r²SCAN predicts that Na3CePu2S6 (C2/m) has a minimum Pu–S interatomic distance of 2.81 Å, a minimum Ce–S interatomic distance of 2.85 Å and a minimum Na–S interatomic distance of 2.93 Å.
r²SCAN+rVV10 predicts that Ag2SnSe3 (Cmc21) has a minimum Sn–Se interatomic distance of 2.50 Å and a minimum Ag–Se interatomic distance of 2.61 Å.
r²SCAN+U predicts that Li4CoSnO6 (C2) has a minimum Co–O interatomic distance of 1.89 Å, a minimum Li–O interatomic distance of 1.98 Å and a minimum Sn–O interatomic distance of 2.06 Å.
r²SCAN+U gives Ge2VO6 (C2/c) a minimum Ge–O interatomic distance of 1.73 Å and a minimum V–O interatomic distance of 1.82 Å.
r²SCAN predicts that NaAgSe (P4/nmm) has a minimum Ag–Se interatomic distance of 2.80 Å and a minimum Na–Se interatomic distance of 2.96 Å.
r²SCAN+rVV10 predicts that CsSmTe2 (R-3m) has a minimum Sm–Te interatomic distance of 3.15 Å and a minimum Cs–Te interatomic distance of 3.78 Å.
r²SCAN+rVV10 gives Sr3Ce2PuAs6 (C2/m) a minimum Pu–As interatomic distance of 2.91 Å, a minimum Ce–As interatomic distance of 2.93 Å and a minimum Sr–As interatomic distance of 3.16 Å.
r²SCAN gives Ba4Pd2Cu (Cm) a minimum Pd–Cu interatomic distance of 2.74 Å, a nearest-neighbour Pd–Pd distance of 3.10 Å, a minimum Ba–Cu interatomic distance of 3.18 Å and a minimum Ba–Pd interatomic distance of 3.20 Å.
r²SCAN+rVV10 gives Dy5Bi3 (Pnma) a minimum Dy–Bi interatomic distance of 3.07 Å.
r²SCAN gives LaPd2In (P63/mmc) a minimum Pd–In interatomic distance of 2.78 Å and a minimum La–Pd interatomic distance of 3.07 Å.
r²SCAN predicts that MnCu15Au4 (P4/mmm) has a nearest-neighbour Cu–Cu distance of 2.58 Å, a minimum Mn–Cu interatomic distance of 2.58 Å and a minimum Cu–Au interatomic distance of 2.63 Å.
r²SCAN+rVV10 gives K2MgTe2 (Ibam) a minimum Mg–Te interatomic distance of 2.80 Å and a minimum K–Te interatomic distance of 3.49 Å.
r²SCAN predicts that Hf2NiPdCu2In2 (P-4m2) has a minimum Hf–Cu interatomic distance of 2.72 Å, a minimum Hf–Ni interatomic distance of 2.72 Å, a minimum Cu–In interatomic distance of 2.74 Å, a minimum Ni–In interatomic distance of 2.74 Å and a minimum Pd–In interatomic distance of 2.78 Å.
r²SCAN gives CaMg2(PO4)2 (P-3) a minimum P–O interatomic distance of 1.51 Å, a minimum Mg–O interatomic distance of 1.89 Å and a minimum Ca–O interatomic distance of 2.40 Å.
r²SCAN gives KLa2TaO6 (C2/m) a minimum Ta–O interatomic distance of 1.84 Å, a minimum La–O interatomic distance of 2.37 Å and a minimum K–O interatomic distance of 2.62 Å.
r²SCAN gives Au4Ga3Sb3 (P3m1) a minimum Au–Ga interatomic distance of 2.58 Å and a minimum Au–Sb interatomic distance of 2.74 Å.
r²SCAN predicts that MnPd2 (C2/m) has a minimum Mn–Pd interatomic distance of 2.68 Å and a nearest-neighbour Pd–Pd distance of 2.73 Å.
r²SCAN+rVV10 gives HgRuF5 (C2/c) a minimum Ru–F interatomic distance of 1.96 Å and a minimum Hg–F interatomic distance of 2.27 Å.
r²SCAN predicts that CaAg(SeO4)2 (C2/m) has a minimum Se–O interatomic distance of 1.63 Å, a minimum Ag–O interatomic distance of 2.10 Å and a minimum Ca–O interatomic distance of 2.30 Å.
r²SCAN gives Pd6Au5Te (Immm) a minimum Pd–Te interatomic distance of 2.64 Å and a minimum Pd–Au interatomic distance of 2.72 Å.
r²SCAN+rVV10 predicts that LaAuSb2 (I4/mmm) has a minimum Au–Sb interatomic distance of 2.84 Å, a nearest-neighbour Sb–Sb distance of 3.13 Å and a minimum La–Sb interatomic distance of 3.27 Å.
r²SCAN gives KAc2NpO6(O2) (P2/m) a nearest-neighbour O–O distance of 1.51 Å, a minimum Np–O interatomic distance of 2.03 Å, a minimum Ac–O interatomic distance of 2.49 Å and a minimum K–O interatomic distance of 2.83 Å.
r²SCAN gives Zr3Si (P42/n) a minimum Zr–Si interatomic distance of 2.75 Å.
r²SCAN predicts that Gd3YAl4O12 (Pm) has a minimum Al–O interatomic distance of 1.90 Å, a minimum Y–O interatomic distance of 2.27 Å and a minimum Gd–O interatomic distance of 2.29 Å.
r²SCAN predicts that Zn(IO3)2 (P21) has a minimum I–O interatomic distance of 1.82 Å and a minimum Zn–O interatomic distance of 2.05 Å.
r²SCAN gives ZrPdZn4 (P6/mmm) a nearest-neighbour Zn–Zn distance of 2.47 Å, a minimum Pd–Zn interatomic distance of 2.81 Å and a minimum Zr–Zn interatomic distance of 2.93 Å.
r²SCAN gives Ag2Au2Zn5 (C2/m) a nearest-neighbour Zn–Zn distance of 2.56 Å, a minimum Au–Zn interatomic distance of 2.61 Å and a minimum Ag–Zn interatomic distance of 2.71 Å.
r²SCAN predicts that V8Ru (I4/mmm) has a nearest-neighbour V–V distance of 2.56 Å and a minimum V–Ru interatomic distance of 2.58 Å.
r²SCAN predicts that Co3IrGa4 (I4/mmm) has a minimum Co–Ga interatomic distance of 2.48 Å and a minimum Ir–Ga interatomic distance of 2.56 Å.
r²SCAN gives NiPt2In4 (R-3m) a minimum Ni–Pt interatomic distance of 2.54 Å, a minimum Pt–In interatomic distance of 2.70 Å and a minimum Ni–In interatomic distance of 2.72 Å.
r²SCAN predicts that Sr4La2MgRu2O12 (P4/nmm) has a minimum Mg–O interatomic distance of 1.94 Å, a minimum Ru–O interatomic distance of 1.94 Å, a minimum La–O interatomic distance of 2.33 Å and a minimum Sr–O interatomic distance of 2.34 Å.
r²SCAN+rVV10 gives K2CeBr2Cl4 (C2/m) a minimum Ce–Cl interatomic distance of 2.62 Å, a minimum Ce–Br interatomic distance of 2.77 Å and a minimum K–Cl interatomic distance of 3.21 Å.